First-principles data

When Ag₃GaP₂O₈ (space group C2/m) is calculated with r2SCAN, the r2SCAN band gap before spin-orbit correction is 2.00 eV.
When Ni₄Ca₃Si₄ (space group I4̄3m) is calculated with r2SCAN, the Ni–Si nearest-neighbor distance is 2.23 Å and the Ca–Si nearest-neighbor distance is 2.93 Å.
When Fe₅MoHf₂B₂ (space group P4/mbm) is calculated with r2SCAN, the formation enthalpy is -0.22 eV/atom.
When C₁₈H₂₆N₄NiO₄ (space group P1̄) is calculated with r2SCAN+rVV10, the formation enthalpy is -0.25 eV/atom.